Computed values

| Compound | Space group | Case | Method | Remark | a_iso(²⁷Al) [MHz] | ²⁷Al anisotropic hyperfine constant b (A∥ = a + 2b) [MHz] |
|---|---|---|---|---|---|---|
| wurtzite AlN | P63mc | Ga on Al's site next to Li on Al's site, charge +1, spin 3/2, about Cs symmetry, nucleus: Al with 4 N at 1.87 to 1.89 Å, 1.89 Å from the atom with the most spin, mean of 2 alike | DD-PBE0 on HSE06 geometries | the isotropic part lacks core polarization | -8.70 | 0.39 |
| α-alumina | - | vacancy–Ca complex (VO–CaAl), charge 0, spin 1/2, about C1 symmetry, nucleus: Al with 5 O at 1.83 to 1.96 Å, with the most spin | PBEsol on HSE06 geometries | the isotropic part lacks core polarization | 249 | 18.3 |